{"formula": "GaFeMn6N2", "sg": "Fm-3m", "case": "neutral missing gallium atom (V_{Ga}), supercell size: 40 atoms", "xc": "GGA-PBEsol", "remark": "doubtful", "density of states within about 0.4 eV of the Fermi energy [states/eV per atom]": 0.998, "degree of spin polarisation around E_F [%]": -6.92, "total magnetization of the cell [Bohr magnetons]": 4.023, "maximum spin magnetic moment on a single atom [Bohr magnetons]": 2.642}
{"formula": "Pd2PtTe6", "sg": "P-3m1", "xc": "HSE", "density of states within about 0.4 eV of the Fermi energy [states/eV per atom]": 0.365}